Computed values

| compound | space group | functional | result |
|---|---|---|---|
| Na₃BiHg₂O₆ | C2/m, no. 12 | DFT-HSE06 | theoretical smallest valence-to-conduction band separation at the same k-point 1.45 eV; theoretical SOC-corrected band gap 1.35 eV; theoretical minimum direct band gap with spin-orbit coupling 1.43 eV |
| LuPt₂Si | Pnma, no. 62 | DFT-r2SCAN | bare conduction-electron plasma energy E_p 3.17 eV; lowest principal unscreened plasma frequency 2.51 eV; lowest-energy plasmon 15.42 eV; solar absorptance at zero transmittance 50 %; light transmittance τ_v of a 10 nm layer 25 %; width of the energy range where the principal components of Re ε differ in sign 0.00 eV |
| ScInAl2 | P4/mmm | DFT-r2SCAN | interband ε_2 at 3 eV 16; interband ε_2 at 5 eV 9.9 |
| CsTl2SbBr6 | R3 | r2SCAN+rVV10 | mean Bader charge on cesium atoms 0.85 e; mean Bader charge on thallium atoms 0.69 e; mean Bader charge on antimony atoms 1.45 e; mean Bader charge on bromine atoms -0.61 e |
| Ba₂SiS₄ | Ama2, no. 40 | r2SCAN+rVV10 | electric field gradient (EFG) V_zz at silicon nuclei 0.68 ×10²¹ V/m²; Si-site field-gradient asymmetry parameter 0.73 |
| horváthite-(Y) (NaY(CO₃)F₂) | - | DFT-HSE06 | theoretical smallest valence-to-conduction band separation at the same k-point 7.53 eV; theoretical SOC-corrected band gap 7.34 eV |
| Ca4ScS5 | I4/mmm | DFT-r2SCAN | mean Bader basin volume V_Bader of Ca 12.9 Å^3; mean Bader basin volume V_Bader of Sc 12.1 Å^3; mean Bader basin volume V_Bader of S 30.9 Å^3 |
| Cs₂GaTiCl₆ | Immm, no. 71 | DFT-HSE06 | highest Ti on-site moment magnitude within atom-centered spheres 0.83 μB |
| AlTaO₄ | Pnc2, no. 30 | DFT-r2SCAN | theoretical smallest valence-to-conduction band separation at the same k-point 4.37 eV; theoretical SOC-corrected band gap 4.05 eV |
| FeCo2RhN | P4/mmm | DFT-HSE06 | theoretical band gap 0.0 eV |
| SrWON₂ | Pmc2₁, no. 26 | r2SCAN shifted to the HSE06 gap | refractive index along the a axis at 589 nm 4.20; refractive index n_b at 589 nm 2.85; refractive index along the c axis at 589 nm 2.99 |
| K₃Mg(CO₃)(PO₄) | Pmmn, no. 59 | DFT-r2SCAN | a-axis hole effective mass 4.8 m_e; hole eff. mass (c direction) 6.9 m_e; effective hole mass parallel to b 21 m_e |
| MoSeS | P6̄m2, no. 187 | r2SCAN+rVV10 | electric field gradient (EFG) V_zz at selenium nuclei -9.95 ×10²¹ V/m²; Se-site field-gradient asymmetry parameter 0.00; electric field gradient (EFG) V_zz at sulfur nuclei -5.78 ×10²¹ V/m²; S-site field-gradient asymmetry parameter 0.00; S quadrupolar coupling constant C_Q (absolute value) 9.69 MHz; highest ν_NQR(S) 4.85 MHz |
| RbPaSe₂Cl | P2₁/m, no. 11 | DFT-HSE06 | theoretical smallest valence-to-conduction band separation at the same k-point 2.34 eV |
| Na3Tl2AcO6 | C2/m | DFT-HSE06 | theoretical smallest valence-to-conduction band separation at the same k-point 2.13 eV; theoretical SOC-corrected band gap 1.68 eV; theoretical minimum direct band gap with spin-orbit coupling 2.10 eV |
| Mg2C3 | C2/m | DFT-r2SCAN | C 2p orbital occupancy per atom 3.7; carbon 2p band centre (filled states only, valence band top at zero) -4.59 eV |
| Ba₂RhBiN | P4/mmm, no. 123 | r2SCAN+rVV10 | CIELAB lightness L* 73; CIELAB a* -2; b* 8; CIELAB chroma C* 8 |
| BaNi₂Zn | R3̄m, no. 166 | DFT-r2SCAN | Fermi-level density of states 0.64 per eV per atom |
| C₁₈H₁₆BrNO₄ | P2₁, no. 4 | r2SCAN+rVV10 | C 2p orbital occupancy per atom 2.7; carbon 2p band centre (filled states only, valence band top at zero) -4.83 eV; H 1s orbital occupancy per atom 0.7; hydrogen 1s band centre (filled states only, valence band top at zero) -5.46 eV; O 2p orbital occupancy per atom 4.5; oxygen 2p band centre (filled states only, valence band top at zero) -3.89 eV |
| BiPtS | P2₁3, no. 198 | DFT-r2SCAN | DOS at E_F with SOC 0.47 per eV per atom |
| La2NiAl7Ge4 | P-421m | DFT-r2SCAN | Ni quadrupolar coupling constant C_Q (absolute value) 4.12 MHz; highest ν_NQR(Ni) 2.06 MHz |
| Ce₂USe₃S₃ | P6̄2m, no. 189 | DFT-r2SCAN | atomic volume 22 Å³/atom |
| BaSc₄In₅ | P4/mmm, no. 123 | DFT-r2SCAN | Ba 5d partial density of states at the Fermi level per eV per Ba atom 0.66; Sc 3d partial density of states at the Fermi level per eV per Sc atom 0.92; In 5s partial density of states at the Fermi level per eV per In atom 0.054; In 5p partial density of states at the Fermi level per eV per In atom 0.26 |
| TaMnRh₂ | I4/mmm, no. 139 | DFT-r2SCAN | Mn quadrupolar coupling constant C_Q (absolute value) 4.47 MHz; highest ν_NQR(Mn) 1.34 MHz; electric field gradient (EFG) V_zz at rhodium nuclei 2.18 ×10²¹ V/m²; Rh-site field-gradient asymmetry parameter 0.26 |